crystal; symmetry; case; theory; remark; formation energy [eV]
Mg₂IrCu₃; R-3m, No. 166; neutral vacancy on the copper sublattice (V_Cu), 24-atom simulation cell, with respect to the elemental phases; DFT-PBEsol; -; 1.27
HfZrNbS₆; -; neutral antisite niobium on the zirconium sublattice (Nb_Zr) in a sheet, 36-atom simulation cell, with respect to the elemental phases; r2SCAN+SOC; doubtful: it includes the strain energy of another functional's geometry; 1.70